{"formula": "interstitial fluorine in a monoclinic HfO2(010) stack between TiN(001) electrodes", "case": "2.0 Å from the electrode's outer plane at interface 1, 9.4×10¹³ per cm²", "xc": "LAK", "remark": "one site in one model; the defect moves or rebonds away from this site; includes another atom's leaving its site; includes a wider rearrangement of the stack; only its sign was checked against measurements", "electron barrier shift (positive for an increase in effective work function) [eV]": 0.36}